First-principles data

At the DD-PBE0 on HSE06 geometries level, the Hf_Si–Ge_Si center in β-Si₃N₄ (charge -1, spin 1/2, about C1 symmetry, nucleus: Si with 4 N at 1.68 to 1.78 Å, 2.89 Å from the atom with the most spin, the lower in isotropic coupling's size of 2 such) (remark: this charge is never the stable one; the isotropic part lacks core polarization) shows an isotropic ²⁹Si hyperfine coupling a of 1.64 MHz and an axial ²⁹Si hyperfine coupling b (A∥ = a + 2b) of -6.48 MHz.

According to DFT-r2SCAN, an O atom (bonded to 4 In; to 3 In without the defect; 2.64 Å from the defect) at an O vacancy (charge +2; the missing O was bonded to 3 In; nearest metals In at 2.3 Å, In at 2.3 Å, In at 2.4 Å, Zn at 3.1 Å and In at 3.6 Å) in amorphous In-Zn-O with In:Zn = 2:1 (remark: not checked against measurements; a learned potential made the glass; without the cell's charged background, about 0.2 eV higher per unit of positive charge; with the core hole its sign may differ) has an initial-state O 1s binding-energy shift (relative to its element's mean in the defect-free film) of 0.66 eV and an initial-state O 1s binding-energy shift (relative to the same atom without the defect) of 0.55 eV.

At the harmonic transition-state theory on rev-vdW-DF2 level, the reaction HCOOH* → HCOO* + H* on Mo(321) precovered with 1.2 C6H6 per nm² (1.67 nm² cell) (remark: this method missed its lab check on clean surfaces' barriers; any barrier to entering the layer is left out) shows a log10 of the reaction probability per collision from the gas (300 °C, if the layer doesn't block it) of 0.0.

At the r²SCAN+rVV10 level, the band of the Si-O stretch of OH bonded to Si (one mode per cell) at the reacting site after the step Zr-O-H* + Hf(NMe2)4 → Zr-O-Hf(NMe2)3* + HNMe2 (earlier: ZrCl4 binds at O-H and loses Cl as HCl, then H2O replaces the grafted group's Cl with OH, releasing HCl (three times)) on OH-terminated α-cristobalite SiO₂(101) with 4.9 single Si-OH groups per nm² (simulation cell of 1.6 nm²) (remark: not checked against measurements; the product may have lower forms) shows an infrared intensity (per cell, field normal to the surface) of 12 km/mol.

According to DFT-HSE06, the Zn_Ga–O_As center in zinc-blende GaAs (most stable geometry for each charge state) has a change in formation energy at a hydrostatic volume change of -1.5% (charge 0) of -116 meV, a change in formation energy at a hydrostatic volume change of +1.5% (charge 0) of 107 meV, a change in formation energy at -2% biaxial strain in the (001) plane in the most favourable orientation (charge 0) of -200 meV, a change in formation energy at +2% biaxial strain in the (001) plane in the most favourable orientation (charge 0) of 144 meV, a change in formation energy at -1% strain under uniaxial stress along [110] in the most favourable orientation (charge 0) of -74 meV and a change in formation energy at +1% strain under uniaxial stress along [110] in the most favourable orientation (charge 0) of 7 meV.

According to r²SCAN ΔSCF, S on C's site next to S on C's site in C (Fd-3m) (charge -2, atom: C with 2 C at 1.44 to 1.47 Å and 2 S at 1.67 to 1.94 Å, 1.5 Å from the defect) (remark: such values missed their lab check; one k-point can split like atoms by about 0.3 eV) has a core-level C 1s binding-energy shift (relative to the perfect crystal) of -4.45 eV, an initial-state part of the C 1s shift (relative to the perfect crystal) of -3.94 eV and a final-state (screening) part of the C 1s shift (relative to the perfect crystal) of -0.51 eV.

According to DD-PBE0 on HSE06 geometries, In_P in ZB InP (charge +3, spin 1/2, about Cs symmetry, nucleus: In with 3 P at 2.49 to 2.56 Å and 1 In at 2.87 Å, 2.87 Å from the atom with the most spin, mean of 2 alike) (remark: this charge is never the stable one; the isotropic part lacks core polarization) has an isotropic ¹¹⁵In hyperfine coupling a of 183 MHz and an axial ¹¹⁵In hyperfine coupling b (A∥ = a + 2b) of 65.4 MHz.

According to HSE06 + one-dimensional multiphonon theory, the V_Si–B_Si center in zinc-blende SiGe (ordered alloy, total magnetic moment 2 μB for q = -1 and 1 μB for q = -2) (remark: the spin is unsure; the pair isn't bound at some charges; such values missed their lab check badly, and real capture can be far faster) has a direct multiphonon capture cross-section at 300 K (electron capture at charge -1) of 2.5e-19 cm², a direct multiphonon capture cross-section at 150 K (electron capture at charge -1) of 3e-21 cm², a direct multiphonon capture cross-section at 450 K (electron capture at charge -1) of 2.7e-18 cm², a direct multiphonon capture coefficient at 300 K (electron capture at charge -1) of 5.1e-12 cm³/s and an activation energy of the capture cross-section near 300 K (electron capture at charge -1) of 0.16 eV.

According to r²SCAN with half a core hole, the O atom (of those within 4 Å) whose 1s level changes most at an O vacancy (charge +2) in amorphous Ga-Zn-O with Ga:Zn = 1:1 (remark: such values missed their lab check; a learned potential made the glass; most sites include a lasting rearrangement of the glass) has an onset of the O K-edge absorption (where the cross-section reaches 0.25 Mb, with 1 eV broadening, calibrated to ZnO's measured peak, mean over the 5 sites where it's bonded to 3 Ga) of 532.60 eV, an onset of the O K-edge absorption (where the cross-section reaches 0.25 Mb, with 1 eV broadening, calibrated to ZnO's measured peak, mean over the 5 sites where it's bonded to 3 Ga and 1 Zn) of 533.23 eV, an onset of the O K-edge absorption (where the cross-section reaches 0.25 Mb, with 1 eV broadening, calibrated to ZnO's measured peak, mean over the 7 sites where it's bonded to 1 Ga and 2 Zn) of 531.99 eV, a centroid of the O K-edge absorption (over 528 to 548 eV, with 1 eV broadening, calibrated to ZnO's measured peak, mean over 36 sites) of 539.02 eV, a centroid of the O K-edge absorption (over 528 to 548 eV, with 1 eV broadening, calibrated to ZnO's measured peak, lowest of 36 sites) of 538.70 eV and a centroid of the O K-edge absorption (over 528 to 548 eV, with 1 eV broadening, calibrated to ZnO's measured peak, highest of 36 sites) of 539.46 eV.

At the r²SCAN ΔSCF on r²SCAN+rVV10 geometries level, a C atom (bonded to O and 3 C) of intact adsorbed tBuOH on uncovered (111) face of copper (1.14 nm⁻² coverage) (remark: not checked against measurements) shows an initial-state part of the C 1s shift (relative to C bonded to O and 3 C in gaseous tBuOH, after adding the adsorbate-free surface's work function) of 1.49 eV.

At the r²SCAN+rVV10 level, the reaction Si-O + HF → Si-F + H-O of one molecule with one Si-O bond in amorphous La2Si2O7 (at one 1.6 Å bond picked as typical, with the attacked Si bonded to 4 O, and the leaving O to 1 Si and 2 La at angles of 124° and 134° to the bond) (remark: this method missed its lab check on reaction energies; a learned potential made the glass; other bonds change too; the search is unsure in glasses with a metal; the molecule splits at another bond first) shows a free energy of reaction (each gas at 1 bar, 25 °C) of 0.05 eV, a free energy of reaction (each gas at 1 bar, 400 °C) of 0.62 eV and a free energy of reaction (each gas at 1 bar, 900 °C) of 1.35 eV.

According to DFT-r2SCAN, an O atom (bonded to 3 In and 1 Zn; 3.32 Å from the defect) at an O vacancy holding one H (charge +1; as H on metal; the missing O was bonded to 3 In; nearest metals In at 2.0 Å, In at 2.1 Å, In at 2.4 Å, Ga at 3.1 Å and Zn at 3.3 Å) in amorphous indium gallium zinc oxide with an atomic ratio of In:Ga:Zn = 2:3:1 (remark: such values missed their lab check; a learned potential made the glass) has a quadrupole coupling C_Q of ¹⁷O of -2.27 MHz and a field-gradient asymmetry η of 0.56.